Calculated properties

With SevenNet-l3i5 (machine-learned potential), we obtain for RbLaSn₂O₆ [I4̄2m] an E_f of -2.04 eV atom⁻¹.
With DFT-PBEsol, we obtain for EuPbSeTe [R3m] an E_f of -1.14 eV atom⁻¹.
Calculations on In₄Ga₃Sb₇ [R3m] (R3m ordering, 43% unlike pairs) with PET-OMAD-S (machine-learned potential) yield an E_f of -0.08 eV atom⁻¹.
With revPBE, we obtain for IrNi₂CuAl₂ [P4̄m2] an E_f of -0.10 eV atom⁻¹.
With DFT-r2SCAN, we obtain for NaCl-type SnSb an E_f of 0.02 eV atom⁻¹.
With rev-vdW-DF2, we obtain for AsCl3 [P212121] an E_f of -0.84 eV atom⁻¹.
With LAK, we obtain for TaN [P6₃/mmc] an E_f of -1.14 eV atom⁻¹. As measured, TaN (phase not stated) has a formation enthalpy of -58.2 kcal/mol (298 K).
With PET-OMat-S (machine-learned potential), we obtain for tetragonal BaCu₂S₂ an E_f of -0.93 eV atom⁻¹.
Calculations on SrZrZn₆Ge₃ [P6̄] with BLYP yield an E_f of -0.28 eV atom⁻¹.
With DFT-PBE, we obtain for Sc2Ni17C3 [R-3m] an E_f of -0.09 eV atom⁻¹.
Calculations on SrMgO2 [Pnma] with DFT-r2SCAN yield an E_f of -2.87 eV atom⁻¹.
With DFT-PBE, we obtain for LaNi₉In₂ [P4/mbm] an E_f of -0.21 eV atom⁻¹.
Calculations on Fe₂PtPd [Pmmm] with SevenNet-l3i5 (machine-learned potential) (remark: doubtful: it relaxed to a cell whose proportions differ from the given one's by over 8%) yield an E_f of -0.18 eV atom⁻¹.
With DFT (LDA), we obtain for MnIr₂Au [Pmm2] (remark: not the ground state; doubtful: it includes the strain energy of another functional's geometry) an E_f of 0.22 eV atom⁻¹.
With DFT-PBEsol, we obtain for Cd₄S₃Te [R3̄m] an E_f of -0.46 eV atom⁻¹.
With MACE-MPA-0 (machine-learned potential), we obtain for Ti2W2IrCu3 [I4mm] an E_f of -0.05 eV atom⁻¹.
Calculations on Hg₂AgF₃ [P3̄m1] with DFT-PBE (remark: doubtful: it includes the strain energy of another functional's geometry) yield an E_f of -0.88 eV atom⁻¹.
Calculations on ZrIr4Ga [F-43m] with SevenNet-l3i5 (machine-learned potential) yield an E_f of -0.36 eV atom⁻¹.
With DFT-PBEsol, we obtain for Mg₃Fe₃As₄ [P4̄3m] (remark: not the ground state) an E_f of -0.11 eV atom⁻¹.
Calculations on Fe₆Co [C2/m] with PET-OMat-S (machine-learned potential) yield an E_f of -0.01 eV atom⁻¹.
Calculations on Ge₃C [P3m1] with AM05 yield an E_f of 0.56 eV atom⁻¹.
Calculations on TiVO₄ [P2₁/c] with DFT-PBEsol (remark: doubtful: it includes the strain energy of another functional's geometry) yield an E_f of -2.77 eV atom⁻¹.
Calculations on ZnSe [P6₃/mmc] with rSCAN (remark: doubtful: it includes the strain energy of another functional's geometry) yield an E_f of -0.49 eV atom⁻¹. In the lab, ZnSe (F-43m) shows a formation enthalpy of -163 kJ/mol, or -0.8447 eV/atom (298 K).
Calculations on a sheet of Y₂Se₃ with DFT-PBE yield an E_f of -1.84 eV atom⁻¹.
Calculations on GdGaBi₂ [I4̄2d] with PBE+U yield an E_f of -0.44 eV atom⁻¹.
Calculations on Li₂Sr₂PAs [Pmm2] with DFT-PBE yield an E_f of -0.93 eV atom⁻¹.
With WC, we obtain for PbMgF₄ [Pmn2₁] (remark: doubtful: it includes the strain energy of another functional's geometry) an E_f of -2.77 eV atom⁻¹.
With DFT-r2SCAN, we obtain for LuScSi2O7 [C2] an E_f of -3.47 eV atom⁻¹.
With PET-OMAD-S (machine-learned potential), we obtain for Bi₃SbSeTe₅ [Cm] an E_f of -0.22 eV atom⁻¹.
Calculations on Mn₃Co₂NiPb₆ [Cmmm] with MACE-MPA-0 (machine-learned potential) yield an E_f of 0.30 eV atom⁻¹.
Calculations on K₂PbAs₂ [Ibam] with DFT-PBE yield an E_f of -0.27 eV atom⁻¹.
With DFT-PBEsol, we obtain for MoZrN₂ [P6̄m2] an E_f of -1.06 eV atom⁻¹.